First-principles data

With RPBE, we obtain for a neutral Se-on-S antisite (site 2 of 3) in a sheet of SnSSe (27-atom cell) (remark: doubtful) an electron affinity of 5.11 eV.
With PBE+D3(BJ), we obtain for the (110) surface of GaAs (4.0 Å film) (remark: doubtful: it includes the strain energy of another functional's geometry) a surface energy of 0.67 J/m2. In experiments on it, the surface energy is 0.86 J/m² (zinc-blende, (110) face).